At the transition-state theory on optB88-vdW//r2SCAN+rVV10 level, the reaction Mo(CO)6 → MoC6O6(NH2)* (in which the surface's Si-N bond parts, with what it took from the surface in brackets) at a full inhibitor layer of butanal (bound by butanal → C4H8O*; 0.9 per nm²) on a-Si$_{3}$N$_{4}$ with 4.3 NH$_{2}$/nm² and 4.3 NH/nm² (1.16 nm² cell, gas at 10 Pa) (remark: not checked against measurements; from a constrained structure, not a true saddle; its edge-sharing tetrahedra may be unusually reactive; one patch of a glass that a learned potential made; the product can fall back, so it assumes a further step that takes 1 s; the slab has a lower form; with estimated vibrations) shows a log10(r$_{net}$ / s⁻¹) per site at 150 °C, competing reactions neglected of -9.7, a log10(r$_{net}$ / s⁻¹) per site at 250 °C, competing reactions neglected of -8.3 and a log10(r$_{net}$ / s⁻¹) per site at 350 °C, competing reactions neglected of -8.9.
At the transition-state theory on r2SCAN+rVV10 level, the reaction O-H* + HfCl4 → O-HfCl3* + HCl at a full inhibitor layer of butylphosphonic acid (bound by BuPO3H2 + OH* → PC4H10O3* + H2O; 0.7 per nm²) on methylated amorphous SiO$_{2}$ as a model for SiOCH, with 2.8 Si–CH$_{3}$ nm⁻² and 1.4 OH nm⁻² (1.45 nm² cell, gas at 10 Pa) (remark: not checked against measurements; one patch of a glass that a learned potential made; the slab may have a lower form; with estimated vibrations) shows a log10(r$_{net}$ / s⁻¹) per site at 150 °C, competing reactions neglected of -9.1, a log10(r$_{net}$ / s⁻¹) per site at 250 °C, competing reactions neglected of -4.9 and a log10(r$_{net}$ / s⁻¹) per site at 350 °C, competing reactions neglected of -2.2.